Simulation summary

Cd3Zn5O8 [P3m1]
functional: PBEsol
remark: without LO-TO splitting
highest zone-center phonon frequency: 559 cm⁻¹

scandium hafnium telluride Sc2HfTe4 [Cmmm]
functional: vdW-DF2
remark: without LO-TO splitting
highest zone-center phonon frequency: 182 cm⁻¹

CuBS2 [I-42d]
functional: r2SCAN+D3(BJ)
remark: without LO-TO splitting
highest zone-center phonon frequency: 665 cm⁻¹

barium aluminum oxide [P6_322]
functional: r2SCAN+D3(BJ)-ATM
remark: without LO-TO splitting
highest zone-center phonon frequency: 977 cm⁻¹